First-principles data

With r2SCAN+rVV10, we obtain for the (11-20) surface of BaReF6 (R-3m) (7.5 Å film) a net magnetic moment μ of 0.38 Bohr magnetons per atom.

Calculations on a cadmium substitutional on indium (CdIn) in Fe2 Hf3 In3 (P31m) (sublattice concentration 1/9) with r2SCAN yield a cell parameter a of 7.253 Å, a c-axis length of 3.227 Å, an average nearest-neighbor distance at the 12-coordinate dopant site of 3.036 Å and a ΔV_atom/V_atom of -0.224 %.

With r2SCAN, we obtain for a neutral Ni-on-Sn antisite (6-fold site) in Ni3Sn4 (R-3m) (28-atom cell) a mean outward relaxation of the nearest neighbours around the defect of -0.028 Å and a largest displacement magnitude among host-lattice atoms of 0.125 Å.

With PBEsol, we obtain for Al1 Au2 Cu2 Ga3 Ta16 (I422) an E_f of -0.09 eV per atom.

Calculations on a sulfur substitutional on tellurium (STe) in Be1 Cd3 Te4 (P-43m) (sublattice concentration 1/16) with HSE06 yield a computed largest gap near EF of 1.952 eV and a computed E_LUMO − E_HOMO of 1.952 eV.

With PBEsol, we obtain for a molybdenum substitutional on tantalum (MoTa) in Si1 Ta2 (I4/mcm) (sublattice concentration 1/16) a mean density of states in a window of roughly ±0.4 eV centred on EF of 0.616 states/eV per atom.

Calculations on a neutral Bi vacancy in In2SbBi (I-42d) (32-atom cell, from the pure elements) with PET-OMat-S (machine-learned potential) yield a formation energy E_f of 1.78 eV.

Calculations on C4 Hf1 Nb1 Ta1 W1 (Cm) with PET-OMat-S (machine-learned potential) yield a G_Hill of 173.7 GPa, a Young's modulus (Voigt–Reuss–Hill average) of 433.4 GPa, a highest Gamma-point phonon wavenumber of the calculated cell of 664.5 cm-1, an enthalpy of mixing ΔH_mix from the Cm end members HfNb2WC4 and HfTa2WC4 of -1.971 meV/atom, a Poisson's ratio (Voigt–Reuss–Hill average) of 0.248 and a polycrystalline longitudinal sound velocity of 6.433 km/s.

Calculations on a tantalum substitutional on hafnium (TaHf) (site 2 of 2) in C2 Ge1 Hf4 Zn1 (P-6m2) (sublattice concentration 1/16) with HSE12s yield a mean density of states in a window of roughly ±0.4 eV centred on EF of 0.299 states/eV per atom.

Calculations on Ca1 O3 Ti1 (Imma) with LDA yield a computed largest gap near EF of 2.118 eV and a computed E_LUMO − E_HOMO of 2.118 eV. Experimentally, Ca1 O3 Ti1 (Pnma) has a band gap of 3.62 eV.

With MACE-MPA-0 (machine-learned potential), we obtain for the (100) Co1 Ni2 Si6 surface (C2/m) (thickness t = 3.8 Å) a surface energy per unit area of 1.40 J/m².

Calculations on a fluorine substitutional on oxygen (FO) in Cl4 Mo1 O1 (I4) (sublattice concentration 1/4) with PBEsol+DMFT yield a largest persistent d-electron local moment in the paramagnet of 0.514 μB and a maximum instantaneous local moment of a d shell of 1.705 μB.

With MACE-MPA-0+D3(BJ) (machine-learned potential), we obtain for a neutral native gallium interstitial (Ga_{i}) in Ga4 Se3 Te1 (P2_1/m) (32-site supercell, all Δμ = 0 relative to the elemental phases) a formation energy E_f of 0.72 eV.

Calculations on YF3 (P-3c1) with HSE06 yield a cell parameter a of 6.786 Å, a c-axis length of 6.950 Å, a density ρ of 5.245 g/cm³, an average nearest-neighbour interatomic distance of 2.298 Å and a minimum nearest-neighbour distance of 2.266 Å. Experiment gives YF3 (orthorhombic YF3 type, Pnma) a density of 5.069 g/cm³ (X-ray density, X-ray diffraction).

With HSE03, we obtain for the (11-20) Hf3 N4 surface (R-3m) (thickness t = 8.5 Å) an EA of 2.18 eV.

With PBEsol, we obtain for Ag4 Hf1 Zn5 (P4/mmm) an incompressibility of 117 GPa.

Calculations on an osmium substitutional on iron (OsFe) in Fe1 Ta3 W2 (P4/mmm) (sublattice concentration 1/4) with r2SCAN yield a cell parameter a of 3.196 Å, a c-axis length of 9.527 Å, an average nearest-neighbor distance at the 8-coordinate dopant site of 2.738 Å and a ΔV_atom/V_atom of 0.851 %.

Calculations on neutral antisite aluminum on the rhodium sublattice (AlRh) in Al4 Cu2 Rh1 (Cmmm) (42-site supercell, all Δμ = 0 relative to the elemental phases) with MACE-MPA-0 (machine-learned potential) yield a formation energy E_f of 3.16 eV.

With r2SCAN+D3(BJ)-ATM, we obtain for Zn substituting for In in SrIn2P2 (R-3m) (1 in 14) (remark: doubtful) an energy of substitution of 0.55 eV.

With PBEsol, we obtain for a neutral silicon vacancy (VSi) (4-fold site) in Rh1 Si2 (Cmce) (supercell of 48 atoms) a mean density of states in a window of roughly ±0.4 eV centred on EF of 0.351 states/eV per atom.

With GAM, we obtain for As2 Ga1 In3 Sb2 (Amm2) a G_Hill of 22.78 GPa, a Young's modulus (Voigt–Reuss–Hill average) of 56.41 GPa, a Poisson's ratio (Voigt–Reuss–Hill average) of 0.238, an empirical Vickers hardness estimate of 3.439 GPa, a polycrystalline longitudinal sound velocity of 3.616 km/s and a S-wave velocity of the polycrystalline material of 2.119 km/s.

Calculations on the (0001) surface of Fe3As (P63/mmc) (6.3 Å film) with r2SCAN yield a spin polarization near EF of -49.90 % and a largest local magnetic moment (spin contribution) of 3.054 μB.

Calculations on the (010) surface of Na5InO4 (Pmmn) (11.4 Å film) with HSE06 yield an EA of 1.79 eV.

Calculations on the (100) surface of BaTiNiAs2 (I-4m2) (6.0 Å film) with r2SCAN yield an average nearest-neighbour interatomic distance of 2.579 Å, a geometric slab thickness excluding atomic radii of 4.479 Å and a minimum nearest-neighbour distance of 2.295 Å.

With r2SCAN+D3(BJ), we obtain for a 2D sheet of Mo1 S6 Te4 W4 (Cm) (layer count 1) an E_f of -0.55 eV per atom.

Calculations on Pt8Ag (P-31m) with SevenNet-l3i5 (machine-learned potential) yield a G_Hill of 55.42 GPa, a Young's modulus (Voigt–Reuss–Hill average) of 152.9 GPa, an elastic constant C11 of 297.8 GPa, an elastic constant C12 of 169.6 GPa, an elastic constant C13 of 163.6 GPa and an elastic constant C33 of 319.1 GPa.

With HISS, we obtain for a (110)-oriented film of Ag1 Al3 Y4 (about 10 Å thick, with indium in place of the outermost aluminum) a work function Φ of 3.47 eV.

With PBEsol, we obtain for the (001) C2 Hf1 N3 Ti4 surface (C2/m) (thickness t = 4.8 Å) a surface energy per unit area of 2.79 J/m².

Calculations on a platinum substitutional on gold (PtAu) (site 4 of 4) in Al8 Au4 Ca1 Si1 (P4mm) (sublattice concentration 1/8) with r2SCAN yield a cell parameter a of 4.216 Å, a c-axis length of 14.51 Å, an average nearest-neighbor distance at the 5-coordinate dopant site of 2.495 Å and a ΔV_atom/V_atom of -0.510 %.

With PBEsol, we obtain for the (11-20) Ba1 In1 Pt1 Zn1 surface (R3m) (thickness t = 6.7 Å) a work function Φ of 2.94 eV.

Calculations on the (001) Ni3 V2 surface (Cmcm) (thickness t = 6.1 Å) with PBEsol yield a net magnetic moment μ of 0.21 Bohr magnetons per atom.

Calculations on As1 Co1 Te1 (P2_13) with LDA yield a computed direct gap Eg,dir of 0.534 eV.